First-principles data

- interstitial H near the interface of amorphous Al2O3 on β-Ga2O3(-201), 0.0 Å into the β-Ga2O3 from interface 2, bonded to 1 O at charge +1, bonded to 1 Ga at charge -1: HSE (remark: one site in one model; its depth differs with its charge; this method missed its lab check) thermodynamic transition level ε(+1/-1) relative to the β-Ga₂O₃ VBM 4.04 eV, transition level below conduction band of β-Ga2O3 (+1/-1) 0.15 eV, +1/-1 CTL referenced to the VBM of amorphous Al₂O₃ 3.33 eV, (+1/-1) charge transition level below the CBM of amorphous Al₂O₃ 2.10 eV